{"compound": "a-InGaZnO₄ obtained at a quenching rate of 270 K ps⁻¹", "system": "Zn atom (bonded to 4 O at 1.93 to 2.16 Å), undefected host, quenched structure no. 1", "method": "r2SCAN", "remark": "such values missed their lab check; a learned potential made the glass; the sign means little, as η is near 1", "quadrupole coupling C_Q of ⁶⁷Zn [MHz]": -31.0, "field-gradient asymmetry η": 1}